DFT results

r2SCAN+D4 run on Ga2 N8 Si3 Zn3 (Cmm2, no. 35), neutral N vacancy (next to 1 Ga, 1 Si and 2 Zn), 32-atom supercell, referenced to the pure elements finished: formation enthalpy = 3.5 eV
HSE06+D3(BJ) run on Mo4S7Te (P3m1), neutral S vacancy (site 1 of 7), 36-atom cell, from the pure elements (remark: doubtful: it includes the strain energy of another functional's geometry) finished: formation enthalpy = 3.9 eV
GGA-PBEsol run on intermetallic Co3Sn4 (R-3m, no. 166), neutral Sn vacancy (6-fold site), 28-atom simulation cell, Sn-rich chemical potentials finished: formation enthalpy = 3.7 eV
r2SCAN-L run on intermetallic Mg2Pd4In3 (P-3m1, no. 164), neutral Mg antisite on the Pd site (8-fold site), 36-atom supercell, referenced to the pure elements (remark: doubtful: it includes the strain energy of another functional's geometry) finished: formation enthalpy = 1.1 eV
DFT-LDA run on intermetallic YAu5 (F-43m, no. 216), neutral Y vacancy, 24-atom simulation cell, Y-rich chemical potentials (remark: doubtful: it includes the strain energy of another functional's geometry) finished: formation enthalpy = 4.3 eV
PET-OMat-S (machine-learned potential) run on Al2 S2 Se1 (I4_1md, no. 109), neutral Al vacancy, 40-atom supercell, referenced to the pure elements finished: formation enthalpy = 4.1 eV
GGA-PBEsol run on L12 ScIr3, neutral Sc vacancy, 32-atom simulation cell, Sc-rich chemical potentials finished: formation enthalpy = 5.0 eV
r²SCAN run on RhCo2Al4 (R-3m), neutral Rh vacancy, 28-atom cell, from the pure elements finished: formation enthalpy = 2.8 eV
SevenNet-0 (machine-learned potential) run on yttrium germanide (YGe) (C2/c, no. 15), neutral C interstitial, 32-atom simulation cell, Ge-rich chemical potentials finished: formation enthalpy = 1.9 eV
SevenNet-0 (machine-learned potential) run on titanium niobium aluminum carbide (TiNb5Al2C4) (P-3m1, no. 164), neutral Ti antisite on the Al site, 48-atom supercell, referenced to the pure elements finished: formation enthalpy = 0.6 eV
MACE-MPA-0 (machine-learned potential) run on CsNaPb2Br6 (R3), neutral Na vacancy, 40-atom cell, from the pure elements finished: formation enthalpy = 2.9 eV
PET-OMat-S (machine-learned potential) run on intermetallic MoAl12 (Im-3, no. 204), neutral Al antisite on the Mo site, 52-atom simulation cell, Mo-rich chemical potentials finished: formation enthalpy = 2.6 eV
OFR2 run on intermetallic LaYAl2 (Fm-3m, no. 225), neutral Y antisite on the La site, 32-atom supercell, referenced to the pure elements (remark: doubtful: it includes the strain energy of another functional's geometry) finished: formation enthalpy = 0.1 eV
GGA-PBEsol run on barium palladium copper antimonide (Ba2PdCu3Sb4) (P-4m2, no. 115), neutral Cu vacancy (4-fold site), 30-atom supercell, referenced to the pure elements finished: formation enthalpy = 0.3 eV
OFR2 run on rubidium technetium fluoride (Rb2TcF6) (P-3m1, no. 164), neutral Li interstitial, 27-atom supercell, referenced to the pure elements (remark: doubtful: it includes the strain energy of another functional's geometry) finished: formation enthalpy = -2.1 eV
HSE run on intermetallic TaWIr6 (P-6m2, no. 187), neutral Ir vacancy (site 1 of 2), 24-atom supercell, referenced to the pure elements (remark: doubtful: it includes the strain energy of another functional's geometry) finished: formation enthalpy = 3.3 eV
vdW-DF-C09 run on Cd1 Ge1 O4 Zn1 (Cm, no. 8), neutral O vacancy (site 1 of 8), 28-atom supercell, referenced to the pure elements (remark: doubtful: it includes the strain energy of another functional's geometry) finished: formation enthalpy = 4.3 eV
PBEsol+D3(BJ) run on intermetallic Ag3Cu2Al5 (Cm, no. 8), neutral Al vacancy (next to 4 Ag, 6 Al and 2 Cu), 30-atom supercell, referenced to the pure elements (remark: doubtful: it includes the strain energy of another functional's geometry) finished: formation enthalpy = 0.8 eV
DFT-LDA run on Al6P5Sb (C2), neutral Al vacancy (site 3 of 3), 36-atom cell, from the pure elements (remark: doubtful: it includes the strain energy of another functional's geometry) finished: formation enthalpy = 4.8 eV
GGA-PBEsol run on zirconium palladium antimonide (ZrPd2Sb) (P6_3/mmc, no. 194), neutral Zr vacancy, 32-atom supercell, referenced to the pure elements finished: formation enthalpy = 3.1 eV
MACE-MPA-0 (machine-learned potential) run on ZrNb2P (Cmcm), neutral Zr-on-Nb antisite, 24-atom cell, from the pure elements finished: formation enthalpy = 0.0 eV
r2SCAN+SOC run on As1 La2 Se1 (I4_1/amd, no. 141), neutral La vacancy, 32-atom supercell, referenced to the pure elements (remark: doubtful: it includes the strain energy of another functional's geometry) finished: formation enthalpy = 3.4 eV
HSE run on PbZrO3 (Imma), neutral O vacancy (site 1 of 2), 30-atom cell, from the pure elements (remark: doubtful: the cells may differ in a second way, such as a distortion that only some of them made, so their differences needn't come from the stated change) finished: formation enthalpy = 4.9 eV
PET-OMat-S (machine-learned potential) run on La2Pt3NiIn2 (P3m1), neutral Ni-on-Pt antisite (next to 3 In, 4 La, 1 Ni and 3 Pt), 32-atom cell, from the pure elements finished: formation enthalpy = 1.2 eV